Computed values

Ti$_{2}$FePt$_{2}$CuAl$_{2}$ [P$\bar{4}$m2], Cu$_{\mathrm{Fe}}^{0}$, 32-atom host supercell by PBEsol -> density of states within about 0.4 eV of the Fermi energy 0.508 states/eV per atom, spin polarisation near the Fermi level 17.10 %, M$_{tot}$ per cell 3.95 μB, maximum local spin moment 1.571 μB
RuIr$_{2}$Cu$_{2}$Al$_{4}$ [I$\bar{4}$m2], (100) slab, d$_{slab}$ = 6.1 Å by PBEsol -> work function φ 4.4 eV
Ti$_{4}$N [Cmmm], F$_{\mathrm{N}}$, 1 in every 6 substituted by r2SCAN -> density of states within about 0.4 eV of the Fermi energy 0.723 states/eV per atom
Ga$_{6}$PSb$_{2}$As$_{3}$ [P1] by HSE06 -> E$_{f}$ -0.4 eV per atom
Ba2Zn2O2SeTe [P3m1], As substituting for Se, 1 in 4 by PBEsol -> ΔE$_{sub}$ 2.1 eV
HfNiAuAl [P$\bar{3}$m1], (10$\bar{1}$0) slab, d$_{slab}$ = 7.3 Å by WC -> work function φ 3.9 eV
VMo$_{2}$NbSe$_{8}$ [P$\bar{6}$m2], As$_{\mathrm{Se}}$ (site 4 of 4), 1 in every 24 substituted by r2SCAN+D3(BJ) (remark: doubtful) -> ΔE$_{sub}$ 1.7 eV
TiAl3-type Pd3In [I4/mmm], W substituting for In, 1 in 8 by PBEsol -> ΔE$_{sub}$ 1.6 eV